{"compound": "NiAs2O6 (0001)", "space_group": "P-31m", "system": "slab: large", "method": "the study of adsorption in HSE06+D4 (starting from r2SCAN's structures)", "adsorption energy of OH by HSE06+D4 [eV]": 1.42}
{"compound": "NiGeO3 (0001)", "space_group": "R-3", "system": "slab: large", "method": "the study of adsorption in HSE06+D4 (starting from r2SCAN's structures)", "adsorption energy of OH by HSE06+D4 [eV]": 1.28}